DFT results

Mg2AsBr [R3m] by PBE+D3(BJ) (remark: without LO-TO splitting) -> highest zone-center phonon 340 cm⁻¹